Calculated properties

According to DFT-r2SCAN, near-interfacial V_O defect with one N atom added, a-Al₂O₃ on a-In₃GaZn₂O₈ (0.4 Å into the amorphous Al2O3 from interface 2) (remark: one site in one model; shallow levels aren't counted; includes a wider rearrangement of the stack; a more oxidized form may be more stable) has a stable charge state at the VBM of amorphous In₃GaZn₂O₈ of 5 e.
At the DFT-HSE06 level, near-interfacial V_O defect with one S atom added, a-HfO₂ on a-In₃GaZn₂O₈ (0.1 Å into the amorphous HfO2 from interface 1) (remark: one site in one model; shallow levels aren't counted; the defect moves or rebonds away from this site; includes a wider rearrangement of the stack; a more oxidized form may be more stable; its depth differs with its charge) shows a stable charge state at the VBM of amorphous In₃GaZn₂O₈ of 6 e.